When Ge substituting for O (site 3 of 9) in Ba2Ru7O18 (space group P-1) (1 in 18) is calculated with DFT-r2SCAN, the DOS within ~0.4 eV of EF is 0.560 states/eV per atom.